DFT results

[HSE06-D3(BJ)//r2SCAN+rVV10] amorphous Al2O3 surface with an OH density of 7.2 nm⁻², reaction WCl5 → WCl4* + Cl*, 1.11 nm² supercell (remark: not checked against measurements; one patch of a glass that a learned potential made; other bonds change too; the product is barely a minimum; the slab has a lower form): reaction energy (from the separated reactants to the adsorbed products) = -2.06 eV
[rev-vdW-DF2] reaction TiI4* + Si* → TiI3* + SiI* on Si-terminated C49-TiSi2(021) (axes a < c < b) (remark: this method puts whole depositions too far uphill; the surface itself rearranges): reaction energy (each species adsorbed separately) = -0.37 eV
[rev-vdW-DF2] surface reaction CH3OH_ads → CH2OH_ads + H_ads on Mo(110) with 2.7 × 10¹⁴ cm⁻² of preadsorbed CH2CHCH2, surface cell area 1.12 nm² (remark: not checked against measurements): reaction energy (each species adsorbed separately) = -0.38 eV
[optB88-vdW//rev-vdW-DF2] CHNH* → HCN* + H* on Co(0001) (remark: not checked against measurements): reaction energy (each species adsorbed separately) = -0.33 eV
[r2SCAN+rVV10] amorphous SiO2 with 4.1 OH per nm², reaction [C2F3O2]* + Hf(NMe2)4 → NMe2* + [C2F3O2]Hf(NMe2)3 (Hf(NMe2)4 = tetrakis(dimethylamido)hafnium) at a full inhibitor layer of CF3COOH (bound by CF3COOH + OH* → C2O2F3* + H2O; 3.4 per nm²), less one molecule per cell,, 1.45 nm² cell (remark: not checked against measurements; one patch of a glass that a learned potential made; the separated products may be too high; the slab has a lower form): reaction energy (from the separated reactants to the separated products) = -0.83 eV
[RPBE//r2SCAN+rVV10] otherwise adsorbate-free Si(001)-(2×1), reaction Ga(C2H5)2* → GaC2H5* + H* + C2H4(g) (β-hydride elimination; the group's β H atom goes to a surface Si atom that is three or more bonds from its site) at the two atoms of one dimer (Si-Ga(C2H5)2 and Si-H), 2.36 nm² surface cell (remark: not checked against measurements; the initial surface has a lower form; the surface rearranged as it relaxed): reaction energy (to the separated products) = -0.30 eV, reaction energy (to the adsorbed products, before desorption) = -0.31 eV
[optB88-vdW//rev-vdW-DF2] elementary step CNH2* → NH2* + C* on Al3Ti(110) with Al termination (remark: not checked against measurements): reaction energy (each species adsorbed separately) = -0.68 eV
[optB88-vdW//rev-vdW-DF2] elementary step Al(CH3CH(CH2)CH3)F* → AlF* + CH3CH(CH2)CH3* over γ-TiAl(110) with Al termination (remark: this method puts whole depositions too far uphill): reaction energy (each species adsorbed separately) = 0.57 eV
[rev-vdW-DF2] hydrogen loss from adsorbed CH2NH (CH2NH* → CHNH* + H*) on the Ni/Si-terminated NiSi(010) slab with bulk axes b < a < c (remark: not checked against measurements): reaction energy (each species adsorbed separately) = 0.32 eV
[r2SCAN on r2SCAN+rVV10 geometries] amorphous Si36N22C28H54 (SiCN:H, [H] = 39 at.%), reaction Si-CH3 + H2O → Si-OH + CH4 of one molecule with one Si-CH3 bond, at a typical Si–C linkage of 1.87 Å, target Si bonded to 2 N and 2 C, leaving C to 3 H and 1 Si, with Si–C–X angles of 110°, 111° and 113° (remark: the same calculation in r2SCAN+rVV10 missed its lab check on reaction energies; the glass is a bond-switching model): reaction energy (from the free gas and the empty glass, with the by-product removed to the gas, negative if favourable) = -1.29 eV
[RPBE//rev-vdW-DF2] elementary step SiClF2* + * → SiF2* + Cl* on CoSi2(111) with Si termination (remark: not checked against measurements): reaction energy (each species adsorbed separately) = 0.30 eV
[r2SCAN+rVV10//rev-vdW-DF2] the reaction Ru(C6H6)(chd)* + O* → Ru(cyclo[CH2CHCHCHCHCH])(C6H6)* + OH* on Ru(0001), chd: 1,3-cyclohexadiene (remark: this method puts whole depositions too far uphill): reaction energy (each species adsorbed separately) = -2.04 eV
[optB88-vdW//rev-vdW-DF2] reaction Al(C2H5)(Cp)* → Al(Cp)* + C2H5* on Al/Ir-terminated IrAl(110) (remark: this method puts whole depositions too far uphill): reaction energy (each species adsorbed separately) = 0.26 eV
[RPBE//rev-vdW-DF2] elementary step AlH3Cl* + * → AlH2Cl* + H* on Al3Ta(110) with Al termination (remark: this method puts whole depositions too far uphill): reaction energy (each species adsorbed separately) = 0.02 eV
[HSE06-D3(BJ)//r2SCAN+rVV10] clean Si0.5Ge0.5(100)-p(2×2) with buckled dimers, reaction SiCl4 → SiCl3* + Cl*, 1.22 nm² supercell (remark: not checked against measurements; one random arrangement of the alloy): reaction energy (from the separated reactants to the adsorbed products) = -2.19 eV
[optB88-vdW//rev-vdW-DF2] reaction TaCp(CO)4* → Ta(CO)4* + (Cp)* on Si-terminated TaSi2(10-12) (remark: this method puts whole depositions too far uphill; the surface itself rearranges): reaction energy (each species adsorbed separately) = -0.48 eV